{"formula": "C17H11LaO11", "sg": "P-1, triclinic", "xc": "r2SCAN+rVV10", "C11 [GPa]": 76.0, "C12 [GPa]": 21.4, "C13 [GPa]": 13.2, "C22 [GPa]": 20.4, "C23 [GPa]": 19.3, "C33 [GPa]": 38.4}
{"formula": "Au4Ga2Bi3", "sg": "C2/m, monoclinic", "xc": "r²SCAN", "C46 [GPa]": 6.1}
{"formula": "Ni4Sb3Se5", "sg": "R3, rhombohedral", "xc": "r²SCAN", "C11 [GPa]": 158, "C12 [GPa]": 56.1, "C13 [GPa]": 72.5, "C33 [GPa]": 153, "C44 [GPa]": 57.4, "C14 [GPa]": 6.2}
{"formula": "InSbS4", "sg": "P2/m", "xc": "r2SCAN+rVV10", "C11 [GPa]": 125, "C12 [GPa]": 35.1, "C13 [GPa]": 11.0, "C22 [GPa]": 128, "C23 [GPa]": 12.0, "C33 [GPa]": 28.2}
{"formula": "Mg2Rh5SiB2", "sg": "P4/mbm, tetragonal", "xc": "r²SCAN", "C11 [GPa]": 356, "C12 [GPa]": 164, "C13 [GPa]": 123, "C33 [GPa]": 441, "C44 [GPa]": 92.9, "C66 [GPa]": 111}
{"formula": "La3Pd8Ag", "sg": "R3m, rhombohedral", "xc": "r²SCAN", "C11 [GPa]": 163, "C12 [GPa]": 93.4, "C13 [GPa]": 74.4, "C33 [GPa]": 174, "C44 [GPa]": 27.0, "C14 [GPa]": -7.1}
{"formula": "Sr2Mg3", "sg": "Fdd2, orthorhombic", "xc": "r²SCAN", "C44 [GPa]": 9.7, "C55 [GPa]": 9.4, "C66 [GPa]": 15.2}
{"formula": "C4H14F5N2Sc", "sg": "Ibam, orthorhombic", "xc": "r2SCAN+rVV10", "C11 [GPa]": 32.4, "C12 [GPa]": 25.4, "C13 [GPa]": 22.1, "C22 [GPa]": 47.9, "C23 [GPa]": 35.9, "C33 [GPa]": 101}